- subsurface interstitial P under the Pt(111) surface, 2.1 P atoms/nm², most stable site up to 2.15 Å deep: rev-vdW-DF2 signed vertical distance of P above the clean slab's top atoms -0.68 Å, closest phosphorus–platinum contact distance 2.22 Å, net Bader charge of P 0.86 e
- saddle point for P migration into the Al-terminated (110) surface of Al3Ti, P coverage 1.4 × 10¹⁴ cm⁻², lowest-energy adsorption site ↔ lowest-energy subsurface site no deeper than 2.15 Å: rev-vdW-DF2 (remark: the saddle leads to a state with a displaced host atom) signed vertical distance of P above the clean slab's top atoms -1.09 Å, closest phosphorus–aluminum contact distance 2.30 Å, closest phosphorus–titanium contact distance 2.68 Å, net Bader charge of P -2.52 e
- P at a subsurface interstitial site of Si-terminated PtSi(011), with b < a < c, P loading of 1.3 atoms/nm², energetically preferred site down to 2.37 Å beneath the surface: rev-vdW-DF2 (remark: metastable, as a structure with a displaced host atom lies over 1 eV lower) signed vertical distance of P above the clean slab's top atoms -2.39 Å, closest phosphorus–silicon contact distance 2.20 Å, closest phosphorus–platinum contact distance 2.42 Å, net Bader charge of P -0.63 e